First-principles data

NaTl-type LiZn(111) (17.8 Å thick film) was studied in WC (remark: doubtful: it includes the strain energy of another functional's geometry), where its surface energy per unit area equals 0.75 J/m2.

Within PBEsol, the (111) surface of CoAl3 (Pm-3m) (8.7 Å film) is found to have a surface energy per unit area of 1.00 J/m2.